Simulation summary

Crystal  Space group  Theory  DOS near EF (about ±0.2 eV) [states/eV per atom]
alpha-ThSi2-type LaGe2  I41/amd  LDA+SOC  0.398